HSE06+MBD-FI (on r2SCAN+U+rVV10's structures) predicts that Mn7As10O18Br8 (P-1) (scheme: MBD-FI, parts: layers) has an exfoliation energy in HSE06+MBD-FI of 10.1 meV/Å².

HSE06+MBD-FI (on r2SCAN+rVV10's structures) predicts that monoclinic TiS₃ (P2₁/m, #11) (scheme: MBD-FI, parts: layers) has an exfoliation energy in HSE06+MBD-FI of 17.3 meV/Å².

HSE06+MBD-FI (on r2SCAN+rVV10's structures) predicts that trigonal Mg₃Si₂O₉H₄ (P31m, #157) (scheme: MBD-FI, parts: layers) has an exfoliation energy in HSE06+MBD-FI of 34.5 meV/Å².

HSE06+MBD-FI (on r2SCAN+rVV10's structures) predicts that WSeS (P-3m1) (scheme: MBD-FI, parts: layers) has an exfoliation energy in HSE06+MBD-FI of 19.2 meV/Å².

HSE06+MBD-FI (on r2SCAN+D4's structures) gives rhombohedral Mo₂Ta₂O₁₁ (R-3m, #166) (scheme: MBD-FI, parts: layers) an exfoliation energy in HSE06+MBD-FI of 28.12 meV/Å².

HSE06+MBD-FI (on r2SCAN+rVV10's structures) predicts that 1T-TaSe₂ (scheme: MBD-FI, parts: layers) has an exfoliation energy in HSE06+MBD-FI of 24.61 meV/Å².

HSE06+MBD-FI (on r2SCAN+rVV10's structures) predicts that trigonal Ga₂CoSe₄ (P-3m1, #164) (scheme: MBD-FI, parts: layers) has an exfoliation energy in HSE06+MBD-FI of 13.19 meV/Å².

HSE06+MBD-FI (on r2SCAN+D4's structures) predicts that monoclinic LiNO₂·H₂O (P2₁/c, #14) (scheme: MBD-FI, parts: layers) (remark: unreliable with an alkali metal) has an exfoliation energy in HSE06+MBD-FI of 39.0 meV/Å².

HSE06+MBD-FI (on r2SCAN+D4's structures) gives monoclinic MoAs₂O₇ (P2₁/c, #14) (scheme: MBD-FI, parts: layers) an exfoliation energy in HSE06+MBD-FI of 14.7 meV/Å².

HSE06+MBD-FI (on r2SCAN+rVV10's structures) gives TaNi2Te2 (Pnma) (scheme: MBD-FI, parts: layers) an exfoliation energy in HSE06+MBD-FI of 23.41 meV/Å².

HSE06+MBD-FI (on r2SCAN+rVV10's structures) gives monoclinic HfGe₂F₈ (C2/m, #12) (scheme: MBD-FI, parts: layers) an exfoliation energy in HSE06+MBD-FI of 10.3 meV/Å².

HSE06+MBD-FI (on r2SCAN+rVV10's structures) gives rhombohedral BiSbTe₃ (R3m, #160) (scheme: MBD-FI, parts: layers) an exfoliation energy in HSE06+MBD-FI of 15.4 meV/Å².

HSE06+MBD-FI (on r2SCAN+rVV10's structures) gives sudovikovite (PtSe₂) (scheme: MBD-FI, parts: layers) an exfoliation energy in HSE06+MBD-FI of 17.2 meV/Å².

HSE06+MBD-FI (on r2SCAN+D4's structures) gives ZrP2O6F2 (P-3m1) (scheme: MBD-FI, parts: layers) an exfoliation energy in HSE06+MBD-FI of 10.6 meV/Å².

HSE06+MBD-FI (on r2SCAN+rVV10's structures) predicts that InGeTe3 (P-31m) (scheme: MBD-FI, parts: layers) has an exfoliation energy in HSE06+MBD-FI of 14.3 meV/Å².

HSE06+MBD-FI (on r2SCAN+rVV10's structures) gives hexagonal MgSHI (P6₃mc, #186) (scheme: MBD-FI, parts: layers) an exfoliation energy in HSE06+MBD-FI of 17.3 meV/Å².